rev-vdW-DF2 predicts that CH3C(O)2CHC(CH3)O* dissociation to CH3C(O)2CHC(CH2)O* + H* at the (110) surface of molybdenum (remark: this method missed its lab check) has an E_TS − E_IS, with the adsorbed reactant as initial state of 0.45 eV. rev-vdW-DF2 predicts that dissociation of adsorbed cyclo[C(CHC)CHCHCHCHCH] into cyclo[C(CHC)CHCCHCHCH]* and H* on Ru(10-11) (remark: this method missed its lab check) has an E_TS − E_IS, with the adsorbed reactant as initial state of 0.83 eV.